Formula & Case & Theory & Remark & Isotropic static electronic polarizability [Å3] \\
\hline
gaseous MoCl5(SMe2) & name: pentachloro(dimethyl sulfide)molybdenum & ωB97M-V without VV10//ωB97X-D3(BJ) & not checked against measurements & 25.8 \\
gaseous InCl2(OPh) & name: dichloro(phenoxo)indium & ωB97M-V without VV10//ωB97X-D3(BJ) & not checked against measurements & 20.3 \\
gaseous AuMe(PH3) & name: methyl(phosphine)gold & ωB97M-V without VV10//ωB97X-D3(BJ) & not checked against measurements & 11.5 \\
gaseous As(OMe)2 & name: dimethoxoarsenic & ωB97M-V without VV10//ωB97X-D3(BJ) & not checked against measurements & 9.71 \\
gaseous PCl2(SH) & name: dichloro(sulfanyl)phosphine & ωB97M-V without VV10//ωB97X-D3(BJ) & not checked against measurements & 11.5 \\
gaseous NClBr & name: bromochloronitrogen & ωB97M-V without VV10//ωB97X-D3(BJ) & not checked against measurements & 7.21 \\
gaseous WCl5(C2H4) & name: pentachloro(ethylene)tungsten & ωB97M-V without VV10//ωB97X-D3(BJ) & not checked against measurements & 21.8 \\
gaseous WSF4 & name: tetrafluorosulfidotungsten & ωB97M-V without VV10//ωB97X-D3(BJ) & not checked against measurements & 9.04 \\